Calculated properties

When a Si vacancy near the SiO₂ interface with fully relaxed (001)-oriented Si₀.₂₅Ge₀.₇₅ (in the Si₀.₂₅Ge₀.₇₅, 2.4 Å away from interface 1, site bonded to 2 germanium and 2 silicon atoms) is calculated with r²SCAN (remark: one site in one model; shallow levels aren't counted; the defect moves or rebonds away from this site; includes a wider rearrangement of the stack; its rebonding leaves an atom further out short of a bond), the charge state with minimum formation energy at the Si₀.₂₅Ge₀.₇₅ VBM is 0.00 e and the stable charge state for the Fermi level at the Si₀.₂₅Ge₀.₇₅ conduction band minimum is -3 e.